First-principles data

At the DFT (r2SCAN) level, the Ca-Sn-Bi compound Ca5Sn2Bi (I4/mcm) shows a d ln M/d ln V of -0.33 and an incompressibility K of 35.0 GPa.
According to DFT (r2SCAN), the Zr-Co-Ni compound Zr2Co3Ni (R-3m) has a d ln M/d ln V of 1.74 and an incompressibility K of 155 GPa.
According to DFT (r2SCAN), MnRhTe (F-43m) has a d ln M/d ln V of 0.32 and an incompressibility K of 114 GPa.
At the DFT (r2SCAN) level, ZrNiAl-type GdPdAl shows a d ln M/d ln V of 0.08 and an incompressibility K of 95.8 GPa.
At the DFT (r2SCAN) level, the Mg-Co-Zn compound Mg14CoZn (Amm2) shows a d ln M/d ln V of 0.35 and an incompressibility K of 42.2 GPa.
At the DFT (r2SCAN) level, Mn3Ni12Si (P4/mmm) shows a d ln M/d ln V of 0.65 and an incompressibility K of 197 GPa.
According to DFT (r2SCAN), the V-Ru-Ir compound V2RuIr (Amm2) has a d ln M/d ln V of 6.52 and an incompressibility K of 270 GPa.
At the DFT (r2SCAN) level, ordered Hf0.5Ti1.5Mn (P4/mmm) shows a d ln M/d ln V of 2.23 and an incompressibility K of 78.3 GPa.
According to DFT (r2SCAN), CoNi5 (Cmmm) has a d ln M/d ln V of 0.59 and an incompressibility K of 217 GPa.
According to DFT (r2SCAN), Zr2Au3 (P4/nmm) has a d ln M/d ln V of 1.82 and an incompressibility K of 150 GPa.
According to DFT (r2SCAN), the La-Sc-Ag compound LaSc2Ag2 (P4/mbm) has a d ln M/d ln V of 0.47 and an incompressibility K of 64.0 GPa.
According to DFT (r2SCAN), the Zr-Co-Ni compound Zr4Co3Ni (Pmm2) has a d ln M/d ln V of 4.16 and an incompressibility K of 129 GPa.